First-principles data

Within r2SCAN+rVV10 with HSE06 band edges, Ag₂Se₂SnTe (#36) is found to have a Fermi-level limit for hole doping measured upward from the top of the valence band of -0.16 eV and an n-type doping limit below the CBM of -0.04 eV.
Au₂O₄Sr (#88) was studied in r2SCAN with HSE06 band edges, where its Fermi-level limit for hole doping measured upward from the top of the valence band equals -0.98 eV and its n-type doping limit below the CBM equals -0.19 eV.
Within r2SCAN with HSE06 band edges, Ba2CaF6 (Immm) (remark: only lower bounds) is found to have a Fermi-level limit for hole doping measured upward from the top of the valence band of 0.66 eV and an n-type doping limit below the CBM of 0.58 eV.
As₂La (#14) was studied in r2SCAN+rVV10 with HSE06 band edges, where its Fermi-level limit for hole doping measured upward from the top of the valence band equals -0.97 eV and its n-type doping limit below the CBM equals -0.66 eV.
Within r2SCAN with HSE06 band edges, O₁₂WY₆ (#148) (remark: only lower bounds) is found to have a Fermi-level limit for hole doping measured upward from the top of the valence band of 1.28 eV and an n-type doping limit below the CBM of 0.69 eV.
Within r2SCAN with HSE06 band edges, Br₃Cu₃P₄S₃ (#62) is found to have a Fermi-level limit for hole doping measured upward from the top of the valence band of -0.35 eV and an n-type doping limit below the CBM of 1.49 eV.
Within r2SCAN+rVV10 with HSE06 band edges, AgInSSe (#9) is found to have a Fermi-level limit for hole doping measured upward from the top of the valence band of 0.12 eV and an n-type doping limit below the CBM of -0.11 eV.
wurtzite-derived GeMgN₂ was studied in r2SCAN with HSE06 band edges, where its Fermi-level limit for hole doping measured upward from the top of the valence band equals 1.12 eV and its n-type doping limit below the CBM equals 0.68 eV.
HfNa₂O₇Si₂ (#2) was studied in r2SCAN with HSE06 band edges, where its Fermi-level limit for hole doping measured upward from the top of the valence band equals 1.69 eV and its n-type doping limit below the CBM equals 1.43 eV.
AsCaFMgO₄ (#15) was studied in r2SCAN with HSE06 band edges (remark: only lower bounds), where its Fermi-level limit for hole doping measured upward from the top of the valence band equals 1.67 eV and its n-type doping limit below the CBM equals 1.22 eV.
ordered PbZr₀.₂₅Ti₀.₇₅O₃ (#107) was studied in r2SCAN with HSE06 band edges (remark: only lower bounds), where its Fermi-level limit for hole doping measured upward from the top of the valence band equals 0.60 eV and its n-type doping limit below the CBM equals 0.97 eV.
Within r2SCAN+rVV10 with HSE06 band edges, Sb₃ScTe₆ (#166) is found to have a Fermi-level limit for hole doping measured upward from the top of the valence band of -0.12 eV and an n-type doping limit below the CBM of 0.34 eV.
Within r2SCAN with HSE06 band edges, KLiYF5 (P21/c) (remark: only lower bounds) is found to have a Fermi-level limit for hole doping measured upward from the top of the valence band of 0.72 eV and an n-type doping limit below the CBM of 1.04 eV.
Zr2Pt2GaBi (I-42d) was studied in r2SCAN with HSE06 band edges, where its Fermi-level limit for hole doping measured upward from the top of the valence band equals 0.29 eV and its n-type doping limit below the CBM equals 0.16 eV.
Within r2SCAN with HSE06 band edges, Li2Pt(IO3)6 (P3) is found to have a Fermi-level limit for hole doping measured upward from the top of the valence band of 1.33 eV and an n-type doping limit below the CBM of 1.14 eV.
Within r2SCAN with HSE06 band edges, inverse spinel Ga₂MgO₄ (#74) is found to have a Fermi-level limit for hole doping measured upward from the top of the valence band of 2.13 eV and an n-type doping limit below the CBM of 0.15 eV.
Within r2SCAN with HSE06 band edges, double perovskite O₆SbSr₂Y is found to have a Fermi-level limit for hole doping measured upward from the top of the valence band of 0.99 eV.
Within r2SCAN+rVV10 with HSE06 band edges, alpha-La₂S₃ is found to have a Fermi-level limit for hole doping measured upward from the top of the valence band of 0.16 eV and an n-type doping limit below the CBM of -1.38 eV.
O₅Sn₂Zn (#63) was studied in r2SCAN with HSE06 band edges, where its Fermi-level limit for hole doping measured upward from the top of the valence band equals 1.47 eV and its n-type doping limit below the CBM equals -0.78 eV.
AgAuF₄ (#140) was studied in r2SCAN with HSE06 band edges (remark: only lower bounds), where its Fermi-level limit for hole doping measured upward from the top of the valence band equals -1.19 eV and its n-type doping limit below the CBM equals 0.54 eV.
Within r2SCAN with HSE06 band edges, Sn7GeO16 (Immm) is found to have a Fermi-level limit for hole doping measured upward from the top of the valence band of 0.87 eV and an n-type doping limit below the CBM of -2.27 eV.
MgZnSe2 (P3m1) was studied in r2SCAN+rVV10 with HSE06 band edges, where its Fermi-level limit for hole doping measured upward from the top of the valence band equals 0.07 eV and its n-type doping limit below the CBM equals -0.24 eV.
Within r2SCAN with HSE06 band edges, BiLuO₃ (#62) is found to have a Fermi-level limit for hole doping measured upward from the top of the valence band of 0.65 eV.
CaSi2O5 (P-1) was studied in r2SCAN with HSE06 band edges, where its Fermi-level limit for hole doping measured upward from the top of the valence band equals 1.14 eV.
BaCu₂GeS₄ (#152) was studied in r2SCAN with HSE06 band edges, where its Fermi-level limit for hole doping measured upward from the top of the valence band equals 0.15 eV and its n-type doping limit below the CBM equals 1.06 eV.
Within r2SCAN+rVV10 with HSE06 band edges, chalcopyrite CuInTe₂ is found to have a Fermi-level limit for hole doping measured upward from the top of the valence band of -0.34 eV and an n-type doping limit below the CBM of 0.38 eV.
Ca3WO6 (P21/c) was studied in r2SCAN with HSE06 band edges (remark: only lower bounds), where its Fermi-level limit for hole doping measured upward from the top of the valence band equals 1.59 eV and its n-type doping limit below the CBM equals 0.27 eV.
Sr6TiO8 (Fm-3m) was studied in r2SCAN with HSE06 band edges (remark: only lower bounds), where its Fermi-level limit for hole doping measured upward from the top of the valence band equals 1.49 eV and its n-type doping limit below the CBM equals 0.26 eV.
sillenite-type Bi₁₂GeO₂₀ was studied in r2SCAN with HSE06 band edges, where its Fermi-level limit for hole doping measured upward from the top of the valence band equals 1.21 eV and its n-type doping limit below the CBM equals 0.66 eV.
Within r2SCAN with HSE06 band edges, double perovskite Ca₂INaO₆ (remark: only lower bounds) is found to have a Fermi-level limit for hole doping measured upward from the top of the valence band of 2.20 eV.
P₆S₁₈Zn₄ (#12) was studied in r2SCAN+rVV10 with HSE06 band edges, where its Fermi-level limit for hole doping measured upward from the top of the valence band equals 0.14 eV.
Within r2SCAN+rVV10 with HSE06 band edges, layered monoclinic GeSe₂ (remark: only lower bounds) is found to have a Fermi-level limit for hole doping measured upward from the top of the valence band of 0.01 eV and an n-type doping limit below the CBM of -0.10 eV.